DFT results

With LDA, we obtain for Mo₃WTaP₅ [No. 156] a density of states within about 0.4 eV of the Fermi level of 0.413 states/eV per atom.
With PBE, we obtain for Si₂CGe [No. 156] a density of states within about 0.4 eV of the Fermi level of 0.169 states/eV per atom.
Calculations on TaHfSi₂ [No. 166] with LDA yield a density of states within about 0.4 eV of the Fermi level of 0.488 states/eV per atom.
With PBEsol, we obtain for hcp Mg a density of states within about 0.4 eV of the Fermi level of 0.401 states/eV per atom, a Drude plasma energy (mean over directions) of 7.713 eV, a Drude plasma energy (in the basal plane) of 7.572 eV, a Drude plasma energy (along c) of 7.989 eV, a resistivity times mean free path, ρλ (mean over directions) of 9.511 10⁻¹⁶ Ω m² and a resistivity times mean free path, ρλ (in the basal plane) of 9.717 10⁻¹⁶ Ω m².
With LDA, we obtain for a neutral N vacancy (next to 3 V and 3 Zr) in ZrTiVN3 [P3m1] (24-atom cell) a density of states within about 0.4 eV of the Fermi level of 0.496 states/eV per atom.
With r²SCAN, we obtain for S(N) in Nb₂CN [No. 44] (1 out of 8) a density of states within about 0.4 eV of the Fermi level of 0.459 states/eV per atom.
Calculations on Zr(W) (next to 4 Mo and 4 W) in MoW [No. 47] (6.25% Zr substitution) with WC yield a density of states within about 0.4 eV of the Fermi level of 0.509 states/eV per atom.
With TPSS, we obtain for B(C) in MoNbCSi [No. 156] (25% B substitution) (remark: doubtful: the average over energy may be far from the value at the Fermi level itself, and can even change the other way) a density of states within about 0.4 eV of the Fermi level of 0.611 states/eV per atom.
Calculations on neutral V(Mo) (site 1 of 2) in δ3-MoN (32-atom supercell) with rVV10 yield a density of states within about 0.4 eV of the Fermi level of 0.434 states/eV per atom.
Calculations on Bi substituting for Mo in a sheet of MoTe2 (25% Bi) with r²SCAN yield a density of states within about 0.4 eV of the Fermi level of 0.385 states/eV per atom.
With PBEsol, we obtain for Li2Si [R-3m] a density of states within about 0.4 eV of the Fermi level of 0.187 states/eV per atom.
Calculations on Pb(Sn) (site 6 of 6) in Sn₃Cu₂Au [No. 8] (8.33% Pb substitution) with PBE yield a density of states within about 0.4 eV of the Fermi level of 0.362 states/eV per atom.
Calculations on P(S) (next to 2 Pt and 1 Ta) in Pt₃TaS₂Se₆ [No. 6] (1 out of 6) with PBE+D3(BJ) yield a density of states within about 0.4 eV of the Fermi level of 0.250 states/eV per atom.
Calculations on C(Co) in β-Co (1 out of 27) with PBEsol yield a density of states within about 0.4 eV of the Fermi level of 1.111 states/eV per atom, a spin polarisation near the Fermi level of -55.88 %, a net spin moment of the cell of 39.57 μB and a largest spin moment on one atom of 1.674 μB.
With PBEsol, we obtain for Bi(Ge) (site 1 of 3) in Sn₂Si₂CGe₃ [No. 160] (1 out of 12) a density of states within about 0.4 eV of the Fermi level of 0.166 states/eV per atom.
Calculations on neutral V(Ti) in Al₂Ru₄NbTi [No. 166] (32-atom supercell) with r2SCAN+D3(BJ) (remark: doubtful) yield a density of states within about 0.4 eV of the Fermi level of 0.546 states/eV per atom.
With PBE+D3(BJ), we obtain for MoSeTe [No. 6] a density of states within about 0.4 eV of the Fermi level of 0.345 states/eV per atom.
Calculations on orthorhombic MoGe₂ with r²SCAN yield a density of states within about 0.4 eV of the Fermi level of 0.126 states/eV per atom.
With rev-vdW-DF2, we obtain for Ba substituting for Th in ThGe2 [Cmmm] (10% Ba) a density of states within about 0.4 eV of the Fermi level of 0.413 states/eV per atom.
Calculations on W(Ti) in anti-CdI2-type Ti₂O (12.5% W substitution) with GFN1-xTB (tight binding) yield a density of states within about 0.4 eV of the Fermi level of 2.026 states/eV per atom.
Calculations on Sb(Se) (site 3 of 4) in Sn₃TiSe₈ [No. 12] (12.5% Sb substitution) with PBE+D3(BJ) yield a density of states within about 0.4 eV of the Fermi level of 0.306 states/eV per atom.
With PBE, we obtain for Pb₇Na₂ [No. 164] a density of states within about 0.4 eV of the Fermi level of 0.529 states/eV per atom and a highest zone-centre vibration of the computed cell of 99.44 cm⁻¹.
With MS2, we obtain for LaEuV2O8 [I-4m2] a density of states within about 0.4 eV of the Fermi level of 0.280 states/eV per atom, a spin polarisation near the Fermi level of 97.40 % and a largest spin moment on one atom of 5.942 μB.
With r²SCAN, we obtain for neutral Al(C) in AlTi₂C MAX phase [No. 194] (32-atom supercell) a density of states within about 0.4 eV of the Fermi level of 0.443 states/eV per atom.
With PBE, we obtain for neutral V(Pt) (site 1 of 4) in Pt₄GeSi₃ [No. 6] (32-atom supercell) a density of states within about 0.4 eV of the Fermi level of 0.270 states/eV per atom.
With LDA+SOC, we obtain for WSnTe₄ [No. 187] a density of states within about 0.4 eV of the Fermi level of 0.421 states/eV per atom.
With LDA, we obtain for Ta(V) in FeRu₂V [No. 225] (25% Ta substitution) a density of states within about 0.4 eV of the Fermi level of 0.975 states/eV per atom, a spin polarisation near the Fermi level of -17.22 %, a net spin moment of the cell of 16.68 μB and a largest spin moment on one atom of 2.944 μB.
With PBE, we obtain for In(Sn) (site 2 of 4) in Sn₂Ge₂C [No. 8] (8.33% In substitution) a density of states within about 0.4 eV of the Fermi level of 0.162 states/eV per atom.
Calculations on CuSrP [No. 194] with PBEsol yield a density of states within about 0.4 eV of the Fermi level of 0.146 states/eV per atom.
Calculations on neutral V(N) in Nb₃CN₂ [No. 187] (24-atom supercell) with PBEsol yield a density of states within about 0.4 eV of the Fermi level of 0.369 states/eV per atom.
With PBE, we obtain for neutral V(Hf) in AlB2-type HfB₂ (biaxially strained by +1.6% in the (0001) plane, cell of 24 atoms) a density of states within about 0.4 eV of the Fermi level of 0.156 states/eV per atom.
With RPBE, we obtain for WTiCAl [R3m] a density of states within about 0.4 eV of the Fermi level of 0.596 states/eV per atom.